Calculated properties

HSE06 predicts that InS (P63/mmc, hexagonal) has a calculated bandgap of 1.69 eV. Measurements on InS (orthorhombic, Pnnm) find a band gap of 2.07 eV (4.2 K).
r2SCAN gives Sb2Si2O7 (P-1, triclinic) a total magnetic moment per atom of 0.00 μB per atom.
HSEsol predicts that Cs2AgBiCl6 double perovskite (Fm-3m, cubic) has an E_form of -1.46 eV per atom.
r2SCAN+rVV10 gives In2S3 (Pbcn, orthorhombic) a total magnetic moment per atom of 0.00 μB per atom.